formula	symmetry	system	theory	remark	result
HgZn2SSe2	I-4m2	(100) surface, 8.0 Å film	AM05	-	surface energy per unit area 0.33 J m⁻²
δ-Ni2Al3	-	Li_Al center (6-fold site), 1/18 substitution	TM	doubtful: it includes the strain energy of another functional's geometry	substitution energy E_sub 1.59 eV
orthorhombic GeSi7	Pmm2, #25	Ga_Si center (site 2 of 5), 1/28 substitution	DFT (r2SCAN)	-	calculated maximum gap around the Fermi energy 0.302 eV; calculated energy gap between occupied and unoccupied states 0.000 eV
orthorhombic AlNiSc2	Pmm2, #25	neutral V_Ni center, 32-atom supercell, referenced to the pure elements	hybrid DFT (HSE06)	doubtful: it includes the strain energy of another functional's geometry	defect formation energy 1.55 eV